DFT results

intermetallic KLaIr4Ga4 (001) [P4/mmm], differently terminated
functional: PBE
surface energy per unit area: 0.55 J/m^2

palladium thorium telluride (Pd3ThTe4) [Pm-3n], (210) slab
functional: r2SCAN+rVV10
surface energy per unit area: 0.57 J/m^2

YNiIr2B2 [Cmmm], (021) surface, no spin
functional: r2SCAN
surface energy per unit area: 1.91 J/m^2

dysprosium palladium silicide (DyPdSi) [Pnma], (101) slab
functional: r2SCAN
surface energy per unit area: 1.22 J/m^2

zinc aluminum rhodium oxide (ZnAl2Rh2O7) [P-1], (111) slab
functional: r2SCAN
surface energy per unit area: 1.60 J/m^2

neodymium palladium antimonide (NdPdSb) [P6_3/mmc], (10-12) slab
functional: r2SCAN
surface energy per unit area: 0.89 J/m^2

Th2PaSbO5 [P4/nmm], (001) surface
functional: r2SCAN+rVV10
surface energy per unit area: 0.67 J/m^2

ψ-Au3In2 (10-12)
functional: r2SCAN+rVV10
surface energy per unit area: 0.99 J/m^2

chromium silicide (CrSi2) [I4/mmm], (103) slab, spin polarization neglected
functional: PBE
surface energy per unit area: 2.25 J/m^2

BaPd2As2 [I4/mmm], (118) surface
functional: r2SCAN
surface energy per unit area: 0.79 J/m^2

LaB4N5 [P21], (10-1) surface
functional: r2SCAN+rVV10
surface energy per unit area: 0.91 J/m^2

MgH2F4 (110) [Fdd2]
functional: r2SCAN+rVV10
surface energy per unit area: 0.45 J/m^2